Compound & Symmetry & Method & Calculated E$_g$ (direct) [eV] & Calculated electronic band gap E$_g$ with SOC included [eV] & Density ρ [g/cm³] & E$_{hull}$ (compound itself excluded from the hull) [meV atom⁻¹] \\
\hline
monoclinic Hg$_2$ZnTe$_3$ & Cc & HSE06 & 0.58 & 0.28 & 7.11 & 5 \\